[r²SCAN+rVV10] HT-lithium cobalt oxide: magnetization M = 0.0 Bohr magnetons per atom
[r²SCAN+rVV10] NaAgPdSe2 (space group C2/m): magnetization M = 0.0 Bohr magnetons per atom
[r²SCAN+rVV10] CuInSnS4 (space group Imma): magnetization M = 0.0 Bohr magnetons per atom
[r²SCAN] Ba2SiTe4 (space group P21): magnetization M = 0.0 Bohr magnetons per atom
[r²SCAN+rVV10] Hf2NbTe2 (space group I4/mmm): magnetization M = 0.0 Bohr magnetons per atom
[r²SCAN] Sr3Ge2B6O16 (space group P-1): magnetization M = 0.0 Bohr magnetons per atom
[r²SCAN] Tm3Cu4Ge4 (space group Immm) (remark: 4f moments left out): magnetization M = 0.0 Bohr magnetons per atom
[r²SCAN+rVV10] PrInTe2 (space group R-3m) (remark: 4f moments left out): magnetization M = 0.0 Bohr magnetons per atom
[r²SCAN] Mg16InAl12 (space group I-43m): magnetization M = 0.0 Bohr magnetons per atom
[HSE06] beta-gallium oxide: magnetization M = 0.0 Bohr magnetons per atom
[HSE06] kuksite (Pb3Zn3(TeO6)(PO4)2): magnetization M = 0.0 Bohr magnetons per atom
[r²SCAN] Na6Ca3U2O12 (space group C2): magnetization M = 0.0 Bohr magnetons per atom
[r²SCANh] LuTa7O19 (space group P-6c2): magnetization M = 0.0 Bohr magnetons per atom
[r²SCAN+rVV10] PbSi3Te4 (space group Pm-3m): magnetization M = 0.0 Bohr magnetons per atom
[r²SCAN+rVV10] La3SbTe3 (space group P21/m): magnetization M = 0.0 Bohr magnetons per atom
[r²SCAN] PdPt4 (space group Immm) (remark: the magnetic order is undecided): magnetization M = 0.3 Bohr magnetons per atom
[HSE06] RaSrTi2O6 (space group I4mm): magnetization M = 0.0 Bohr magnetons per atom
[r²SCAN+U] Sr2MnTiO5 (space group Ima2): magnetization M = 0.0 Bohr magnetons per atom
[r²SCAN+rVV10] Ba2Hg3Sn (space group Cm): magnetization M = 0.0 Bohr magnetons per atom
[HSE06] Tb2TeS2 (space group Pnma) (remark: 4f moments left out): magnetization M = 0.0 Bohr magnetons per atom
[HSE06] Ba4AlNbO8 (space group Cmmm): magnetization M = 0.0 Bohr magnetons per atom
[r²SCAN] BaMn2O4 (space group P21/m): magnetization M = 0.0 Bohr magnetons per atom
[r²SCAN] SrGd2Se4 (space group I-42d): magnetization M = 0.0 Bohr magnetons per atom
[r²SCAN+rVV10] Zr5As2Te4 (space group R-3m): magnetization M = 0.0 Bohr magnetons per atom